Formula	System	Method	Remark	Result
amorphous HfO2 with 6.7 OH per nm²	reaction O-H* + Hf(NMe2)4 → O-Hf(NMe2)3* + HNMe2 (Hf(NMe2)4 = tetrakis(dimethylamido)hafnium) at a full inhibitor layer of trichloro(propyl)silane (bound by Si(nPr)Cl3 + H* → SiC3H7Cl2* + HCl; 2.5 per nm²), 1.19 nm² cell, gas at 10 Pa	transition-state theory on rev-vdW-DF2//r²SCAN+rVV10	not checked against measurements; a higher saddle may lie on the way; a surface atom is drawn up, over an unknown barrier; an unconfirmed saddle; one patch of a glass that a learned potential made; other bonds change too; the separated products may be too high; with estimated vibrations	log10 of the net rate per site in s⁻¹, ignoring competing reactions (150 °C) -22.0; log10 of the net rate per site in s⁻¹, ignoring competing reactions (250 °C) -19.0; log10 of the net rate per site in s⁻¹, ignoring competing reactions (350 °C) -17.0
non-crystalline Si3N4 with 4.3 surface NH2 and 4.3 surface NH per square nanometer	reaction NH2* + tBuCOOH → O2CtBu* + NH3 (tBuCOOH = pivalic acid), supercell area 1.16 nm², p_gas = 10 Pa	transition-state theory on r²SCAN+rVV10	this method missed its lab check on sticking probabilities; its edge-sharing tetrahedra may be unusually reactive; one patch of a glass that a learned potential made; the slab has a lower form	log10 of the net rate per site in s⁻¹, ignoring competing reactions (150 °C) 1.5; log10 of the net rate per site in s⁻¹, ignoring competing reactions (250 °C) 1.1; log10 of the net rate per site in s⁻¹, ignoring competing reactions (350 °C) 0.9; log10 of the net rate per site in s⁻¹, ignoring competing reactions (450 °C) 0.7
a-Al2O3 with a surface OH coverage of 7.2 per nm²	reaction O-H* + HfCpCl3 → O-HfCl3* + CpH (HfCpCl3 = trichloro(cyclopentadienyl)hafnium), supercell area 1.11 nm², p_gas = 10 Pa	transition-state theory on ωB97M-V//r²SCAN+rVV10	r2SCAN+rVV10 missed its lab check on sticking probabilities; a higher saddle may lie on the way; includes a surface proton's move; one patch of a glass that a learned potential made; other bonds change too; the slab has a lower form; with estimated vibrations	log10 of the net rate per site in s⁻¹, ignoring competing reactions (150 °C) -3.7; log10 of the net rate per site in s⁻¹, ignoring competing reactions (250 °C) -0.8; log10 of the net rate per site in s⁻¹, ignoring competing reactions (350 °C) 1.1; log10 of the net rate per site in s⁻¹, ignoring competing reactions (450 °C) 1.1
dried amorphous SiO2 surface exposing strained Si sites (free OH density 1.4 nm⁻²)	reaction O-H* + AsH3 → O-AsH2* + H2, supercell area 1.45 nm², p_gas = 10 Pa	transition-state theory on optB88-vdW//r²SCAN+rVV10	r2SCAN+rVV10 missed its lab check on sticking probabilities; one patch of a glass that a learned potential made; the slab has a lower form; with estimated vibrations	log10 of the net rate per site in s⁻¹, ignoring competing reactions (150 °C) -21.2; log10 of the net rate per site in s⁻¹, ignoring competing reactions (250 °C) -16.9; log10 of the net rate per site in s⁻¹, ignoring competing reactions (350 °C) -14.0; log10 of the net rate per site in s⁻¹, ignoring competing reactions (450 °C) -11.8
bare Ru(0001)	reaction Ru(chd)(CO)3 → Ru(chd)(CO)3* (between the inhibitors; Ru(chd)(CO)3 = tricarbonyl(1,3-cyclohexadiene)ruthenium) at a full inhibitor layer of 3-hexyne (bound by hexyne → C6H9* + ½ H2; 3.2 per nm²), less one molecule per cell,, 1.57 nm² cell, gas at 10 Pa	transition-state theory on r²SCAN+rVV10	not checked against measurements; from a constrained structure, not a true saddle; other bonds change too; the inhibitors move aside, over an unknown barrier; the top may be a constrained point on the way into the layer; with estimated vibrations	log10 of the net rate per site in s⁻¹, ignoring competing reactions (150 °C) -1.3; log10 of the net rate per site in s⁻¹, ignoring competing reactions (250 °C) -1.8; log10 of the net rate per site in s⁻¹, ignoring competing reactions (350 °C) -2.0
clean TiN(100)	reaction Mo(NtBu)2(NMe2)2 → Mo(NtBu)2(NMe2)* + NMe2* (Mo(NtBu)2(NMe2)2 = bis(tert-butylimido)bis(dimethylamido)molybdenum) at a full inhibitor layer of 3-hexyne (bound by hexyne → C6H9* + ½ H2; 2.8 per nm²), supercell area 1.78 nm², p_gas = 10 Pa	transition-state theory on r²SCAN+rVV10	not checked against measurements; a product has no bond to the surface, and might desorb; an unconfirmed saddle; its electronic state is in doubt; other bonds change too; the inhibitors move aside, over an unknown barrier; the product can fall back, so it assumes a further step that takes 1 s; with estimated vibrations	log10 of the net rate per site in s⁻¹, ignoring competing reactions (150 °C) -24.5; log10 of the net rate per site in s⁻¹, ignoring competing reactions (250 °C) -22.2; log10 of the net rate per site in s⁻¹, ignoring competing reactions (350 °C) -21.7
clean W(110) surface	reaction WCl5 → WCl4* + Cl* at a full inhibitor layer of butanethiol (bound by BuSH → C4H9* + S* + ½ H2; 2.7 per nm²), supercell area 1.48 nm², p_gas = 10 Pa	transition-state theory on rev-vdW-DF2//r²SCAN+rVV10	not checked against measurements; from a constrained structure, not a true saddle; the adsorbed precursor is ionized, so this holds only at about one per cell; the inhibitors move aside, over an unknown barrier; the product can fall back, so it assumes a further step that takes 1 s; the rate leaves out the wait in a deeper state, so may be far too fast; the top may be a constrained point on the way into the layer; with estimated vibrations	log10 of the net rate per site in s⁻¹, ignoring competing reactions (250 °C) 4.1; log10 of the net rate per site in s⁻¹, ignoring competing reactions (400 °C) 3.4; log10 of the net rate per site in s⁻¹, ignoring competing reactions (550 °C) 0.4